DFT results

crystal  symmetry  case  theory  remark  substitutional energy [eV]
RhZnSb  F-43m  Si_{Sb}, substituted fraction x = 1/8  r2SCAN+rVV10+SOC  -  0.18
FeCo3Ga2  P4/mmm  Mn_{Fe}, substituted fraction x = 1/4  DFT-HSE06  doubtful: it includes the strain energy of another functional's geometry  -0.13